Compound & Space group & System & Functional & Remark & Result \\
\hline
Mg2In2Se5 & P-3m1 & Zn on In's site, in the growth that favours it most & r²SCAN+rVV10 with HSE06 band edges & - & formation energy with Fermi level at valence band top (charge +1) 0.47 eV; formation energy with Fermi level at valence band top (charge 0) 0.52 eV; formation energy with Fermi level at valence band top (charge -1) 1.02 eV \\
zinc-blende SiGe & - & pair made of a P atom occupying a Si lattice site and a P atom occupying a Ge lattice site, ordered alloy & DFT (r2SCAN) & P_Ge–P_Si(+2) can rearrange into a lower defect; P_Ge–P_Si can rearrange into a lower defect; P_Si(+1) can rearrange into a lower defect & binding energy (positive if they attract) (P_Ge(+1) + P_Si(+1) → P_Ge–P_Si(+2)) -0.76 eV \\
Mg$_2$ZnS$_3$ (3 3 -1) surface & Cc, monoclinic & terminated by Mg$_2$ZnS$_3$ over Mg$_2$ZnS$_3$, from the bulk band edges & hybrid DFT (HSE06) & - & electron affinity 2.98 eV \\
PdCrSe$_4$ & C2/m, monoclinic & - & r²SCAN+rVV10 & - & nearest neighbours (Cr–Se) 2.49 Å; nearest neighbours (Pd–Se) 2.51 Å \\
C15 Laves phase TaV$_2$ (3 1 1) surface & - & terminated by half a plane of V over Ta & DFT (r2SCAN) & - & tensile surface stress averaged over directions 3.1 N/m \\
CrB-type ZrAl (0 0 1) surface & - & terminated by ZrAl over ZrAl & DFT (r2SCAN) & - & outer atoms move out from slab middle (Zr) -0.16 Å; outer atoms move out from slab middle (Al) 0.09 Å \\
Ni0.75Pd2.25B & Pnma & random alloy & DFT (r2SCAN) & - & mixing energy 57.9 meV/atom; interaction parameter 0.412 eV per shared site; density 10.28 g/cm³; volume above Vegard's law 1.1 % \\
Y$_3$BiO$_7$ & P-1, triclinic & N atom occupying an O lattice site, 2i Wyckoff site with reduced coordinates (0.3, 0.07, 0.51) & r²SCAN with HSE06 band edges & - & transition level above valence band (+3/+1) 1.19 eV; transition level below conduction band (+3/+1) 1.86 eV \\